DFT results

According to DFT-PBEsol, TiWTe8 (space group P422) (+1.2% biaxial strain in the (001) plane) has a V/N of 28 Å^3/atom.